Computed values

Crystal & Symmetry & Functional & Volume [Å³ per atom] \\
\hline
MgCdHg2Te4 & Pmm2 & r2SCAN+D3(BJ) & 34.4 \\